Calculated properties

## α-cristobalite SiO₂(101) surface with 4.9 single silanol groups per nm², band of the O-H stretch of weakly hydrogen-bonded OH bonded to Ru and Si (one mode per cell) at the reacting site after the step O-Ru(EtCp)* + N2H4 → O-Ru(NHNH2)* + EtCpH (earlier: Ru(EtCp)(dmpd) binds at O-H and loses dmpd as Hdmpd; dmpd = 2,4-dimethylpentadienyl), 1.6 nm² cell
rev-vdW-DF2 results
remark: not checked against measurements; the product may have lower forms
infrared intensity (per cell, field normal to the surface): 1.0 km/mol